Computed values

Ti4GeSi3 (space group P21/m, no. 11), Ge 3d core level, reference: germanium, in space group 227 | r²SCAN | BE relative to EF 28.70 eV | BE shift -0.66 eV | initial-state contribution to the core-level shift -0.43 eV | screening contribution to the core-level shift -0.23 eV